Simulation summary

bare (100)-oriented TiN relative to amorphous Si3N4 with surface group densities of 4.3 nm⁻² for NH2 and 4.3 nm⁻² for NH, initial uptake of TiCl4 after the inhibitor acetic acid (100 Pa; a full layer wherever it stays), at 10 Pa precursor
functional: transition-state theory on optB88-vdW//r2SCAN+rVV10 (no better than guessing on published processes)
remark: r2SCAN+rVV10 missed its lab check on sticking probabilities; first steps on ideal surfaces, not a film's selectivity; one patch of a glass that a learned potential made; the limits are for a further step that takes 1 s or no time; the slab has a lower form; this approach missed its lab check on selectivity; uptake on TiN(100) is rough
log₁₀ of uptake rate on TiN(100) over Si3N4 (lower limit, 150 °C): -7.6
log₁₀ of uptake rate on TiN(100) over Si3N4 (lower limit, 250 °C): -8.8
log₁₀ of uptake rate on TiN(100) over Si3N4 (lower limit, 350 °C): -9.6
upper limit of log10 of the uptake rate on TiN(100) over that on Si3N4 at 150 °C: 3.4
upper limit of log10 of the uptake rate on TiN(100) over that on Si3N4 at 250 °C: 2.7
upper limit of log10 of the uptake rate on TiN(100) over that on Si3N4 at 350 °C: 2.2